Calculated properties

crystal	symmetry	method	enthalpy of formation [eV atom⁻¹]
PtGeS	Pca2$_{1}$, No. 29	r2SCAN+rVV10	-0.69
AcCuPb	P6$_{3}$/mmc, No. 194	DFT-r2SCAN	-0.50